- gas-phase reaction [SrF2]2 → 2 SrF2: CCSD(T)//PBE0-D3(BJ) (remark: not checked against measurements) enthalpy of dissociation at 298 K 293.1 kJ mol⁻¹
- the gas-phase reaction [Sr(Me-amd)2]2 → 2 Sr(Me-amd)2, Me-amd: N,N'-dimethylacetamidinato: PBE0-D3(BJ) (remark: not checked against measurements) enthalpy of dissociation at 298 K 184.9 kJ mol⁻¹, entropy of reaction at 298 K and 1 bar 183 J/(mol K)
- gas-phase reaction [TaF5]2 → 2 TaF5: ωB97M(2)//PBE0-D3(BJ) (remark: not checked against measurements) enthalpy of dissociation at 298 K 114.3 kJ mol⁻¹
- gas-phase reaction [B(OEt)3]2 → 2 B(OEt)3: PBE0-D3(BJ) (remark: not checked against measurements; the dimer is a loose pair) enthalpy of dissociation at 298 K 27.8 kJ mol⁻¹, entropy of reaction at 298 K and 1 bar 179 J/(mol K)
- gas-phase reaction [Hf(NCO)4]2 → 2 Hf(NCO)4: ωB97M-V//PBE0-D3(BJ) (remark: not checked against measurements) enthalpy of dissociation at 298 K 100.0 kJ mol⁻¹, reaction free energy at 298 K and 1 bar 49 kJ mol⁻¹, reaction free energy at 500 K and 1 bar 12 kJ mol⁻¹, reaction free energy at 700 K and 1 bar -24 kJ mol⁻¹
- gas-phase reaction [Sn(NMe2)2]2 → 2 Sn(NMe2)2: ωB97M-V//PBE0-D3(BJ) (remark: not checked against measurements) enthalpy of dissociation at 298 K 136.8 kJ mol⁻¹, reaction free energy at 298 K and 1 bar 75 kJ mol⁻¹, reaction free energy at 500 K and 1 bar 33 kJ mol⁻¹, reaction free energy at 700 K and 1 bar -9 kJ mol⁻¹
- gas-phase reaction [Zn(NHtBu)2]2 → 2 Zn(NHtBu)2: ωB97M(2)//PBE0-D3(BJ) (remark: not checked against measurements) enthalpy of dissociation at 298 K 161.3 kJ mol⁻¹
- gas-phase reaction [Sr(OEt)2]2 → 2 Sr(OEt)2: CCSD(T)//PBE0-D3(BJ) (remark: not checked against measurements) enthalpy of dissociation at 298 K 264.2 kJ mol⁻¹
- gas-phase reaction [ZnH(NEt2)]2 → 2 ZnH(NEt2): PBE0-D3(BJ) (remark: not checked against measurements) enthalpy of dissociation at 298 K 124.0 kJ mol⁻¹, entropy of reaction at 298 K and 1 bar 184 J/(mol K)
- the gas-phase reaction [Mg(NHMe)2]2 → 2 Mg(NHMe)2: r2SCAN-D4//PBE0-D3(BJ) (remark: not checked against measurements) enthalpy of dissociation at 298 K 258.6 kJ mol⁻¹
- the gas-phase reaction [VH4]2 → 2 VH4: r2SCAN-D4//PBE0-D3(BJ) (remark: not checked against measurements; a species has a lower, rearranged form) enthalpy of dissociation at 298 K 268.5 kJ mol⁻¹
- the gas-phase reaction [HfBr4]2 → 2 HfBr4: ωB97M-V//PBE0-D3(BJ) (remark: not checked against measurements) enthalpy of dissociation at 298 K 28.4 kJ mol⁻¹, reaction free energy at 298 K and 1 bar -17 kJ mol⁻¹, reaction free energy at 500 K and 1 bar -50 kJ mol⁻¹, reaction free energy at 700 K and 1 bar -84 kJ mol⁻¹
- gas-phase reaction [TiI4]2 → 2 TiI4: ωB97M(2)//PBE0-D3(BJ) (remark: not checked against measurements; the dimer is a loose pair) enthalpy of dissociation at 298 K 21.9 kJ mol⁻¹
- gas-phase reaction [Mg(SH)2]2 → 2 Mg(SH)2: r2SCAN-D4//PBE0-D3(BJ) (remark: not checked against measurements) enthalpy of dissociation at 298 K 184.6 kJ mol⁻¹
- gas-phase reaction [BH2(NEt2)]2 → 2 BH2(NEt2): ωB97M-V//PBE0-D3(BJ) (remark: not checked against measurements) enthalpy of dissociation at 298 K 88.1 kJ mol⁻¹, reaction free energy at 298 K and 1 bar 20 kJ mol⁻¹, reaction free energy at 500 K and 1 bar -26 kJ mol⁻¹, reaction free energy at 700 K and 1 bar -71 kJ mol⁻¹
- the gas-phase reaction [BMe2(OH)]2 → 2 BMe2(OH): CCSD(T)//PBE0-D3(BJ) (remark: not checked against measurements; the dimer is a loose pair) enthalpy of dissociation at 298 K 20.4 kJ mol⁻¹
- gas-phase reaction [InMe3]2 → 2 InMe3: CCSD(T)//PBE0-D3(BJ) enthalpy of dissociation at 298 K 36.1 kJ mol⁻¹
- gas-phase reaction [PbBr2]2 → 2 PbBr2: ωB97M-V//PBE0-D3(BJ) (remark: not checked against measurements) enthalpy of dissociation at 298 K 121.2 kJ mol⁻¹, reaction free energy at 298 K and 1 bar 68 kJ mol⁻¹, reaction free energy at 500 K and 1 bar 29 kJ mol⁻¹, reaction free energy at 700 K and 1 bar -11 kJ mol⁻¹
- gas-phase reaction [Sc(iBu)3]2 → 2 Sc(iBu)3: ωB97M(2)//PBE0-D3(BJ) (remark: not checked against measurements) enthalpy of dissociation at 298 K 194.5 kJ mol⁻¹
- gas-phase reaction [AgI]2 → 2 AgI: r2SCAN-D4//PBE0-D3(BJ) (remark: not checked against measurements) enthalpy of dissociation at 298 K 197.1 kJ mol⁻¹
- gas-phase reaction [GeI2]2 → 2 GeI2: CCSD(T)//PBE0-D3(BJ) (remark: not checked against measurements) enthalpy of dissociation at 298 K 89.4 kJ mol⁻¹
- gas-phase reaction [TaMe5]2 → 2 TaMe5: r2SCAN-D4//PBE0-D3(BJ) (remark: not checked against measurements; the dimer is a loose pair) enthalpy of dissociation at 298 K 9.5 kJ mol⁻¹
- gas-phase reaction [LuBr3]2 → 2 LuBr3: r2SCAN-D4//PBE0-D3(BJ) (remark: not checked against measurements) enthalpy of dissociation at 298 K 213.3 kJ mol⁻¹
- gas-phase reaction [LiI]2 → 2 LiI: PBE0-D3(BJ) enthalpy of dissociation at 298 K 191.7 kJ mol⁻¹, entropy of reaction at 298 K and 1 bar 132 J/(mol K)